Calculated properties

At the GGA-PBEsol level, AlYO3 (P3m1) shows a lowest optical phonon at the zone centre (negative if imaginary) of 140.0 cm⁻¹. At the MACE-MPA-0 (machine-learned potential) level, trigonal CrPb$_{2}$Se$_{2}$Te (P3m1) (remark: doubtful: it relaxed to a cell whose proportions differ from the given one's by over 8%) shows a lowest optical phonon at the zone centre (negative if imaginary) of 42.96 cm⁻¹. At the GGA-PBE level, cubic lead titanate (Pm$\bar{3}$m) (pressure: 8 GPa) shows a lowest optical phonon at the zone centre (negative if imaginary) of -135.9 cm⁻¹. At the GGA-PBE level, a sheet of In2TeSe (+1% biaxial strain in its plane) shows a lowest optical phonon at the zone centre (negative if imaginary) of 31.91 cm⁻¹. According to GGA-PBEsol, ScAlN2 (Pna21) (-1.5% biaxial strain in the (100) plane) has a lowest optical phonon at the zone centre (negative if imaginary) of 133.3 cm⁻¹, a mean electronic relative permittivity of 6.006 and a long-wavelength refractive index (mean over directions) of 2.451. According to WC, a free-standing 2D crystal of zirconium disulfide has a lowest optical phonon at the zone centre (negative if imaginary) of 156.9 cm⁻¹. According to GGA-PBE, Al3PAs2 (I-4m2) (+3.6% uniaxial strain along [001], other dimensions held) has a lowest optical phonon at the zone centre (negative if imaginary) of 94.47 cm⁻¹ and a mean electronic relative permittivity of 9.310. At the GGA-PBE level, CrB-type yttrium monosilicide (Cmcm) shows a lowest optical phonon at the zone centre (negative if imaginary) of 146.7 cm⁻¹. At the GGA-PBE level, AlBNAs (R3m) (-2.25% biaxial strain in the (0001) plane) shows a lowest optical phonon at the zone centre (negative if imaginary) of 156.9 cm⁻¹. At the MACE-MPA-0 (machine-learned potential) level, Lu2TaNbO8 (P2) shows a lowest optical phonon at the zone centre (negative if imaginary) of 84.80 cm⁻¹. According to MACE-MPA-0 (machine-learned potential), Hf2Zr2N3 (R3m) has a lowest optical phonon at the zone centre (negative if imaginary) of 71.96 cm⁻¹. According to GGA-PBEsol, tetragonal TaTiGe$_{2}$ (P4/mmm) has a lowest optical phonon at the zone centre (negative if imaginary) of 100.0 cm⁻¹. According to PET-OMat-S+D3(BJ) (machine-learned potential), monoclinic Mo$_{3}$WS$_{5}$Se$_{3}$ (Pm) (applied [010]–[001] shear of +6.75%) has a lowest optical phonon at the zone centre (negative if imaginary) of 16.75 cm⁻¹. At the MACE-MPA-0 (machine-learned potential) level, orthorhombic PbSi$_{3}$C$_{2}$Ge$_{2}$ (Amm2) (remark: doubtful: it relaxed to a cell whose proportions differ from the given one's by over 8%) shows a lowest optical phonon at the zone centre (negative if imaginary) of -66.15 cm⁻¹. According to CHGNet 0.3.0 (machine-learned potential), hexagonal SiGe (P$\bar{6}$m2) ((10$\bar{1}$0) biaxial strain, ε = +1.6%) has a lowest optical phonon at the zone centre (negative if imaginary) of 30.85 cm⁻¹. According to GGA-PBEsol, alpha-boron (R$\bar{3}$m) ((10$\bar{1}$0) biaxial strain, ε = -0.8%) has a lowest optical phonon at the zone centre (negative if imaginary) of 488.7 cm⁻¹, a mean electronic relative permittivity of 9.543 and a long-wavelength refractive index (mean over directions) of 3.089. Experimentally, unstrained B (beta-rhombohedral, R-3m) has an electronic permittivity of 8.4 (polycrystal, short-wavelength side of the 21 um absorption band). Experimentally, unstrained B (phase not stated) has a refractive index of 3.4.